First-principles data

1. monoclinic LiMo3O(PO4)3 in P2_1/m, no. 11: r2SCAN+U calculated direct band gap 1.51 eV
2. KErSe2 in R-3m: r2SCAN+rVV10 K_0 44 GPa
3. Ni5Si2 in Cccm: r²SCAN average volume per atom 10.8 Å^3/atom
4. hexagonal YRh5 in P6/mmm, no. 191: r²SCAN K_0 198 GPa
5. U3O8(OH)2 in P-1: HSE calculated bandgap energy 4.03 eV
6. rock-salt ThC in Fm-3m: GGA-PBEsol K_0 140 GPa; vs lab value: bulk modulus = 109 GPa
7. MAX-phase Ti2GaN: GGA-PBEsol total magnetic moment per atom 0.00 μ_B/atom
8. LaB3O6 in C2/c: HSE Young's modulus E from the HSE06 hybrid functional 143 GPa, shear modulus G 55 GPa, bulk modulus B 122 GPa